Simulation summary

| formula | space group | system | functional | result |
|---|---|---|---|---|
| SrPbSn2O6 | R3 | +1.6% uniaxial strain along [0001], other dimensions held | SevenNet-0 (machine-learned potential) | energy relative to the unstrained structure 1.066 meV atom⁻¹; uniaxial stress σ (positive in tension) 1.317 GPa |
| Pb4SnTe5 | R-3m | biaxially strained by -3% in the (0001) plane, cell otherwise fixed | MACE-MPA-0 (machine-learned potential) | energy relative to the unstrained structure 17.35 meV atom⁻¹; average in-plane normal stress (+ tensile, − compressive) -2.818 GPa |